BeZnSeTe (Pmm2), +1.5% uniaxial strain along [001] by DFT (r2SCAN) → volume 23 Å^3/atom
LaInS2 (P63/mmc) by mBEEF (remark: doubtful: it includes the strain energy of another functional's geometry) → enthalpy of formation -1.6 eV/atom
Hg4Zn4Se3S5 (P1) by DFT (LDA) → enthalpy of formation -0.5 eV/atom
GeSb2STe3 (R3m) by r2SCAN+rVV10 (remark: doubtful: the gap is so narrow that the bands may be inverted) → conduction-band effective mass 0.18 m_0
Ba4GeS5 (I4), at 2 GPa by hybrid DFT (HSE06) → computed band-gap energy 2.9 eV
TaW3 (Immm), +2% biaxial strain in the (001) plane by DFT-PBEsol → lowest ω_opt(Γ) (< 0 if imaginary) 151.4 cm⁻¹
BaZnTe2O7 (Ama2), -3% biaxial strain in the (001) plane by hybrid DFT (HSE06) → computed minimum direct band gap 3.878 eV, energy relative to the unstrained structure 17.02 meV atom⁻¹, avg. in-plane stress (+ = tension) -6.643 GPa
magnesium tetraphosphide (MgP4) (P2_1/c) by DFT (r2SCAN) → lowest ω_opt(Γ) (< 0 if imaginary) 128.0 cm⁻¹, κl,avg (300 K) 7.911 W/(m·K), directionally averaged lattice thermal conductivity at 300 K without isotope scattering 7.981 W/(m·K)